Computed values

When SrCaNi2In4 in Amm2 is calculated with DFT (r2SCAN), the number of 3d electrons per nickel atom in filled states is 9.0, the EF-referenced center of mass of the occupied Ni 3d partial DOS is -1.51 eV, the number of 5s electrons per indium atom in filled states is 1.3, the EF-referenced center of mass of the occupied In 5s partial DOS is -5.67 eV, the number of 5p electrons per indium atom in filled states is 2.5 and the EF-referenced center of mass of the occupied In 5p partial DOS is -2.62 eV.

We ran DFT (r2SCAN) on SrSc4Au5 in P4/mmm and found that its number of 3d electrons per scandium atom in filled states is 1.9, its EF-referenced center of mass of the occupied Sc 3d partial DOS is -2.43 eV, its number of 5d electrons per gold atom in filled states is 9.6 and its EF-referenced center of mass of the occupied Au 5d partial DOS is -5.09 eV.

We ran DFT (r2SCAN) on zirconium tetrafluoride (ZrF4) in I41/amd and found that its number of 4d electrons per zirconium atom in filled states is 1.4, its centre of gravity of the occupied Zr 4d states with respect to the top of the valence band is -3.11 eV, its number of 2p electrons per fluorine atom in filled states is 5.5 and its centre of gravity of the occupied F 2p states with respect to the top of the valence band is -1.86 eV.

When CeCuCd in P-62m is calculated with DFT (r2SCAN), the number of 5d electrons per cerium atom in filled states is 2.5, the EF-referenced center of mass of the occupied Ce 5d partial DOS is -1.88 eV, the number of 4f electrons per cerium atom in filled states is 1.2, the EF-referenced center of mass of the occupied Ce 4f partial DOS is -0.28 eV, the number of 3d electrons per copper atom in filled states is 9.7 and the EF-referenced center of mass of the occupied Cu 3d partial DOS is -3.19 eV.

We ran DFT (r2SCAN) on titanium diarsenide (TiAs2) in Pnma and found that its number of 3d electrons per titanium atom in filled states is 3.0, its EF-referenced center of mass of the occupied Ti 3d partial DOS is -2.48 eV, its number of 4s electrons per arsenic atom in filled states is 1.7, its EF-referenced center of mass of the occupied As 4s partial DOS is -11.44 eV, its number of 4p electrons per arsenic atom in filled states is 3.5 and its EF-referenced center of mass of the occupied As 4p partial DOS is -3.99 eV.

When Ti4BiSb in I4mm is calculated with DFT (r2SCAN), the number of 3d electrons per titanium atom in filled states is 3.0, the EF-referenced center of mass of the occupied Ti 3d partial DOS is -1.53 eV, the number of 6s electrons per bismuth atom in filled states is 1.6, the EF-referenced center of mass of the occupied Bi 6s partial DOS is -12.02 eV, the number of 6p electrons per bismuth atom in filled states is 3.9 and the EF-referenced center of mass of the occupied Bi 6p partial DOS is -3.68 eV.

When SrFe2Ga9 in P6/mmm is calculated with DFT (r2SCAN), the number of 3d electrons per iron atom in filled states is 7.0, the EF-referenced center of mass of the occupied Fe 3d partial DOS is -2.02 eV, the number of 4s electrons per gallium atom in filled states is 1.1, the EF-referenced center of mass of the occupied Ga 4s partial DOS is -6.28 eV, the number of 4p electrons per gallium atom in filled states is 2.1 and the EF-referenced center of mass of the occupied Ga 4p partial DOS is -3.74 eV.

We ran DFT (r2SCAN) on G-lanthanum disilicate and found that its number of 2p electrons per oxygen atom in filled states is 5.0 and its centre of gravity of the occupied O 2p states with respect to the top of the valence band is -1.90 eV.

We ran DFT (r2SCAN) on Zr3Cu2Zn3 in P-62m and found that its number of 4d electrons per zirconium atom in filled states is 3.4, its EF-referenced center of mass of the occupied Zr 4d partial DOS is -1.83 eV, its number of 3d electrons per copper atom in filled states is 9.6, its EF-referenced center of mass of the occupied Cu 3d partial DOS is -3.65 eV, its number of 3d electrons per zinc atom in filled states is 9.9 and its EF-referenced center of mass of the occupied Zn 3d partial DOS is -7.14 eV.

We ran r2SCAN+U on Ba2TiMoO6 in I4/mmm and found that its number of 5p electrons per barium atom in filled states is 5.9, its centre of gravity of the occupied Ba 5p states with respect to the top of the valence band is -11.48 eV, its number of 3d electrons per titanium atom in filled states is 2.0, its centre of gravity of the occupied Ti 3d states with respect to the top of the valence band is -4.17 eV, its number of 4d electrons per molybdenum atom in filled states is 3.8 and its centre of gravity of the occupied Mo 4d states with respect to the top of the valence band is -3.84 eV.

When K2RuOF4 in Pbam is calculated with DFT (r2SCAN), the number of 2p electrons per fluorine atom in filled states is 5.6 and the centre of gravity of the occupied F 2p states with respect to the top of the valence band is -4.40 eV.

When CdSeO3·H2O in Pnma is calculated with r2SCAN+rVV10, the number of 4d electrons per cadmium atom in filled states is 9.9, the centre of gravity of the occupied Cd 4d states with respect to the top of the valence band is -6.05 eV, the number of 1s electrons per hydrogen atom in filled states is 0.4, the centre of gravity of the occupied H 1s states with respect to the top of the valence band is -6.98 eV, the number of 4p electrons per selenium atom in filled states is 2.1 and the centre of gravity of the occupied Se 4p states with respect to the top of the valence band is -4.46 eV.

When K2BaCdBi2 in Pmc21 is calculated with r2SCAN+rVV10, the number of 6s electrons per bismuth atom in filled states is 1.8, the centre of gravity of the occupied Bi 6s states with respect to the top of the valence band is -10.03 eV, the number of 6p electrons per bismuth atom in filled states is 4.7 and the centre of gravity of the occupied Bi 6p states with respect to the top of the valence band is -1.25 eV.

When YbVO3 in P-1 is calculated with r2SCAN+U, the number of 2p electrons per oxygen atom in filled states is 4.9 and the EF-referenced center of mass of the occupied O 2p partial DOS is -4.67 eV.

We ran DFT (r2SCAN) on RaZn2O3 in I4/mmm and found that its number of 3d electrons per zinc atom in filled states is 9.9, its centre of gravity of the occupied Zn 3d states with respect to the top of the valence band is -5.33 eV, its number of 2p electrons per oxygen atom in filled states is 5.4 and its centre of gravity of the occupied O 2p states with respect to the top of the valence band is -2.76 eV.

We ran DFT (r2SCAN) on FePt3Ga in C2/c and found that its number of 4p electrons per gallium atom in filled states is 2.4 and its EF-referenced center of mass of the occupied Ga 4p partial DOS is -4.76 eV.

When BaCuGe in Pnma is calculated with DFT (r2SCAN), the number of 5p electrons per barium atom in filled states is 6.0, the EF-referenced center of mass of the occupied Ba 5p partial DOS is -13.96 eV, the number of 3d electrons per copper atom in filled states is 9.7, the EF-referenced center of mass of the occupied Cu 3d partial DOS is -3.19 eV, the number of 4s electrons per germanium atom in filled states is 1.7 and the EF-referenced center of mass of the occupied Ge 4s partial DOS is -8.30 eV.

When C6H20Cl4N4 in C2/m is calculated with r2SCAN+rVV10, the number of 3p electrons per chlorine atom in filled states is 5.7 and the centre of gravity of the occupied Cl 3p states with respect to the top of the valence band is -0.86 eV.

We ran r2SCAN+rVV10 on Rb3PrBi2Se6 in C2/m and found that its number of 4p electrons per rubidium atom in filled states is 6.0, its centre of gravity of the occupied Rb 4p states with respect to the top of the valence band is -10.45 eV, its number of 5d electrons per praseodymium atom in filled states is 1.8, its number of 6s electrons per bismuth atom in filled states is 2.0, its centre of gravity of the occupied Bi 6s states with respect to the top of the valence band is -9.69 eV and its number of 6p electrons per bismuth atom in filled states is 2.2.

When BiMnO(AsO4) in P-1 is calculated with r2SCAN+U, the number of 6s electrons per bismuth atom in filled states is 1.7, the centre of gravity of the occupied Bi 6s states with respect to the top of the valence band is -9.12 eV, the number of 6p electrons per bismuth atom in filled states is 1.4, the centre of gravity of the occupied Bi 6p states with respect to the top of the valence band is -4.50 eV, the number of 3d electrons per manganese atom in filled states is 5.1 and the centre of gravity of the occupied Mn 3d states with respect to the top of the valence band is -2.19 eV.

We ran DFT (r2SCAN) on CsRbOsF6 in P312 and found that its number of 2p electrons per fluorine atom in filled states is 5.6 and its centre of gravity of the occupied F 2p states with respect to the top of the valence band is -5.62 eV.

We ran r2SCAN+rVV10 on Rb3Y3ZrTe8 in R-3m and found that its number of 5p electrons per tellurium atom in filled states is 4.8 and its centre of gravity of the occupied Te 5p states with respect to the top of the valence band is -1.90 eV.

We ran DFT (r2SCAN) on InTi5Se2S6 in C2/m and found that its number of 5s electrons per indium atom in filled states is 1.8, its EF-referenced center of mass of the occupied In 5s partial DOS is -3.99 eV, its number of 5p electrons per indium atom in filled states is 1.0, its number of 3d electrons per titanium atom in filled states is 2.8, its EF-referenced center of mass of the occupied Ti 3d partial DOS is -2.96 eV and its number of 4p electrons per selenium atom in filled states is 4.5.

We ran r2SCAN+rVV10 on Sr2SiS4 in Pnma and found that its number of 3p electrons per silicon atom in filled states is 2.2, its number of 3p electrons per sulfur atom in filled states is 5.1 and its centre of gravity of the occupied S 3p states with respect to the top of the valence band is -1.53 eV.

When Sr2AgAuBi2 in P-6m2 is calculated with r2SCAN+rVV10, the number of 6p electrons per bismuth atom in filled states is 4.5 and the EF-referenced center of mass of the occupied Bi 6p partial DOS is -2.70 eV.

When FrVS3 in P-1 is calculated with r2SCAN+rVV10, the number of 3d electrons per vanadium atom in filled states is 3.7, the centre of gravity of the occupied V 3d states with respect to the top of the valence band is -2.79 eV, the number of 3p electrons per sulfur atom in filled states is 4.6 and the centre of gravity of the occupied S 3p states with respect to the top of the valence band is -3.11 eV.

When AgCuZrTe3 in C2/m is calculated with r2SCAN+rVV10, the number of 5s electrons per tellurium atom in filled states is 1.8, the centre of gravity of the occupied Te 5s states with respect to the top of the valence band is -11.47 eV, the number of 5p electrons per tellurium atom in filled states is 4.5 and the centre of gravity of the occupied Te 5p states with respect to the top of the valence band is -2.97 eV.

We ran DFT (r2SCAN) on Sc5AuGa2 in I4/mcm and found that its number of 4p electrons per gallium atom in filled states is 2.8 and its EF-referenced center of mass of the occupied Ga 4p partial DOS is -2.05 eV.

We ran DFT (r2SCAN) on Ba6Lu2W3O18 in R-3m and found that its number of 5p electrons per barium atom in filled states is 5.9, its centre of gravity of the occupied Ba 5p states with respect to the top of the valence band is -10.64 eV, its number of 5d electrons per lutetium atom in filled states is 1.4, its centre of gravity of the occupied Lu 5d states with respect to the top of the valence band is -2.63 eV, its number of 4f electrons per lutetium atom in filled states is 14 and its centre of gravity of the occupied Lu 4f states with respect to the top of the valence band is -1.55 eV.

We ran DFT (r2SCAN) on Pd4Au2Sn in P1 and found that its number of 5p electrons per tin atom in filled states is 2.5 and its EF-referenced center of mass of the occupied Sn 5p partial DOS is -4.30 eV.

We ran r2SCAN+U on Tl3UBr6 in P21/c and found that its number of 6s electrons per thallium atom in filled states is 2.0, its centre of gravity of the occupied Tl 6s states with respect to the top of the valence band is -5.18 eV, its number of 6p electrons per thallium atom in filled states is 0.7, its number of 6d electrons per uranium atom in filled states is 1.7, its number of 5f electrons per uranium atom in filled states is 3.2 and its centre of gravity of the occupied U 5f states with respect to the top of the valence band is -0.09 eV.

We ran DFT (r2SCAN) on RhIrCuGa in F-43m and found that its number of 4s electrons per gallium atom in filled states is 1.2, its EF-referenced center of mass of the occupied Ga 4s partial DOS is -7.36 eV, its number of 4p electrons per gallium atom in filled states is 2.3 and its EF-referenced center of mass of the occupied Ga 4p partial DOS is -4.12 eV.